DFT results

Q: What does TASK give for BaSrCaP2 (space group Cmc21)?
A: The computed smallest vertical gap minus fundamental gap at the TASK level is 0.00 eV.

Q: What does TASK give for Sn2Te5 (space group No. 12)?
A: The computed smallest vertical gap minus fundamental gap at the TASK level is 0.22 eV.

Task: estimate the TASK result for MgBe2N2 (space group P-3m1).
Answer: computed smallest vertical gap minus fundamental gap at the TASK level 1.36 eV

Task: estimate the TASK result for Lu2MgS4 thiospinel.
Answer: computed smallest vertical gap minus fundamental gap at the TASK level 0.00 eV

Task: estimate the TASK result for InSiSb (space group No. 44).
Answer: computed smallest vertical gap minus fundamental gap at the TASK level 0.12 eV

Q: What does TASK give for CdIn2SiAs4 (space group No. 121)?
A: The computed smallest vertical gap minus fundamental gap at the TASK level is 0.00 eV.

Task: estimate the TASK result for Sr3Sn2O7 (space group No. 63).
Answer: computed smallest vertical gap minus fundamental gap at the TASK level 0.14 eV

Q: What does TASK give for Y2ScN3 (space group No. 164)?
A: The computed smallest vertical gap minus fundamental gap at the TASK level is 0.59 eV.

Q: What does TASK give for ZnBeSi2N4 (space group No. 82)?
A: The computed smallest vertical gap minus fundamental gap at the TASK level is 0.19 eV.

Task: estimate the TASK result for In3GaO6 (space group Ia-3).
Answer: computed smallest vertical gap minus fundamental gap at the TASK level 0.07 eV

Task: estimate the TASK result for HfSeS (space group No. 156).
Answer: computed smallest vertical gap minus fundamental gap at the TASK level 0.88 eV

Task: estimate the TASK result for CdZnSb2 (space group No. 19).
Answer: computed smallest vertical gap minus fundamental gap at the TASK level 0.20 eV